Simulation summary

| crystal | case | method | remark | zero-point energy E_ZP [eV] |
|---|---|---|---|---|
| gaseous P(NH2) | name: amidophosphorus | ωB97X-D3(BJ) | a ground state's spin is unsure | 0.674 |